Calculated properties

[r²SCAN] Pd₄Sr₃Sb₄ (Pmmm, No. 47), neutral strontium self-interstitial, 33-atom cell, from the pure elements: formation energy = 0.99 eV
[PBEsol+D3] In₂Ag₂SO₃ (Pm, No. 6), neutral vacancy on the silver sublattice (next to 1 O and 1 S), 32-atom cell, from the pure elements (remark: doubtful: it includes the strain energy of another functional's geometry): formation energy = 0.59 eV
[PET-OMat-S (machine-learned potential)] Al₅Ag₃ (P1, No. 1), neutral vacancy on the aluminum sublattice (site 5 of 5), 32-atom cell, Ag-rich: formation energy = 0.64 eV
[HSE06] Ni₂RhScB (P4/mmm, No. 123), neutral vacancy on the rhodium sublattice, 30-atom cell, from the pure elements (remark: doubtful: it includes the strain energy of another functional's geometry): formation energy = 0.86 eV
[GGA-PBEsol] Cd₅MgTe₆ (P4̄m2, No. 115), neutral vacancy on the cadmium sublattice (site 2 of 3), 24-atom cell, from the pure elements: formation energy = 2.63 eV
[rVV10] CuSO₃ (C2/m, No. 12), neutral vacancy on the copper sublattice, 30-atom cell, from the pure elements: formation energy = 1.51 eV
[HSE06] CuIr₂Sc₃ (P4/mmm, No. 123), neutral iridium-on-scandium antisite defect (14-fold site), 24-atom cell, from the pure elements (remark: doubtful: it includes the strain energy of another functional's geometry): formation energy = 1.85 eV
[r²SCAN] TiNb4TaC6 (P1), neutral C vacancy (next to 5 Nb and 1 Ta), 36-atom cell, from the pure elements: formation energy = 0.29 eV